hybrid DFT (HSE06) run on In₃BN₄ (space group P-43m) finished: ΔH_f = 0.1 eV/atom
MACE-MPA-0 (machine-learned potential) run on GaLi₂BSe₄ (space group I-4) finished: ΔH_f = -0.7 eV/atom
PET-MAD-S 1.6 (machine-learned potential) run on GaIn₃TeSeS₂ (space group Pm) finished: ΔH_f = -0.6 eV/atom
AM05 run on AlZr₂N₃ (space group Immm) (remark: doubtful: it includes the strain energy of another functional's geometry) finished: ΔH_f = -1.5 eV/atom